α-cristobalite SiO2(101) with 4.9 single silanols per nm², band of the Se-H stretch of SeH bonded to Hf (one mode per cell) at the reacting site after the step O-HfCl3* + H2Se → O-HfCl2(SeH)* + HCl (earlier: HfCl4 binds at O-H and loses Cl as HCl), 1.6 nm² cell / PBEsol (remark: not checked against measurements; the product may have lower forms; rough, from few k-points) / infrared intensity (per cell, summed over both in-plane directions) 1.2 km/mol